DFT results

(dimethylamino)dimethyl(3,3,3-trifluoropropyl)silane adsorbed on amorphous SiO2 with 4.1 OH per nm² (1.45 nm² cell, gas at 10 Pa) was studied in transition-state theory on r²SCAN+rVV10 (remark: not checked against measurements; one patch of a glass that a learned potential made; the slab has a lower form), where its log10 of the equilibrium fractional coverage by the intact molecule at 250 °C, ignoring reactions equals -4.9.
Bis(cyclopentadienyl)dihydridomolybdenum adsorbed on a full inhibitor layer of acetylacetone (enol) (bound by Hacac → C5H7O2* + ½ H2; 2.7 per nm²), less one molecule per cell, on pristine W(110) (10 Pa gas pressure, 1.48 nm² cell) was studied in transition-state theory on r²SCAN+rVV10 (remark: not checked against measurements; with estimated vibrations), where its log10 of the equilibrium fractional coverage by the intact molecule at 250 °C, ignoring reactions equals 0.0.
Bis(ethylcyclopentadienyl)ruthenium adsorbed on a full inhibitor layer of hexamethyldisilazane (bound by SiMe3(NHSiMe3) → Si2C6H18N* + ½ H2; 1.9 per nm²) on pristine Ru(0001) (10 Pa gas pressure, 1.57 nm² cell) was studied in transition-state theory on r²SCAN+rVV10 (remark: not checked against measurements; with estimated vibrations), where its log10 of the equilibrium fractional coverage by the intact molecule at 250 °C, ignoring reactions equals -8.3.
Bis(acetylacetonato)dioxomolybdenum adsorbed on a full inhibitor layer of butanethiol (bound by BuSH → C4H9S* + ½ H2; 5.9 per nm²), less one molecule per cell, on pristine Mo(110) (10 Pa gas pressure, 1.54 nm² cell) was studied in transition-state theory on optB88-vdW//r²SCAN+rVV10 (remark: not checked against measurements; with estimated vibrations), where its log10 of the equilibrium fractional coverage by the intact molecule at 250 °C, ignoring reactions equals -6.0.
Within transition-state theory on r²SCAN+rVV10, RuO4 adsorbed on a full inhibitor layer of pivalic acid (bound by tBuCOOH → C5H9O2* + ½ H2; 3.4 per nm²) on pristine Cu(111) (10 Pa gas pressure, 1.48 nm² cell) (remark: not checked against measurements; the inhibitors move aside, over an unknown barrier; with estimated vibrations) is found to have a log10 of the equilibrium fractional coverage by the intact molecule at 250 °C, ignoring reactions of 0.0.
FC6H4NH2 adsorbed on amorphous Si3N4 with 4.3 NH2 and 4.3 NH per nm² (1.16 nm² cell, gas at 10 Pa) was studied in transition-state theory on optB88-vdW//r²SCAN+rVV10 (remark: not checked against measurements; one patch of a glass that a learned potential made; the reference surface relaxed to a lower form; the slab has a lower form), where its log10 of the equilibrium fractional coverage by the intact molecule at 250 °C, ignoring reactions equals -4.6.
Tricarbonyl(trimethylenemethane)ruthenium adsorbed on a full inhibitor layer of trimethoxy(propyl)silane (bound by Si(nPr)(OMe)3 → SiC5H13O2* + CH3O*; 1.7 per nm²) on clean TiN(100) (10 Pa gas pressure, 1.78 nm² cell) was studied in transition-state theory on rev-vdW-DF2//r²SCAN+rVV10 (remark: not checked against measurements; its electronic state is in doubt; with estimated vibrations), where its log10 of the equilibrium fractional coverage by the intact molecule at 250 °C, ignoring reactions equals -10.3.
Within transition-state theory on rev-vdW-DF2//r²SCAN+rVV10, tris(dimethylamino)(methyl)silane adsorbed on a-HfO2 (6.7 OH/nm²) (10 Pa gas pressure, 1.19 nm² cell) (remark: not checked against measurements; one patch of a glass that a learned potential made) is found to have a log10 of the equilibrium fractional coverage by the intact molecule at 250 °C, ignoring reactions of -6.5.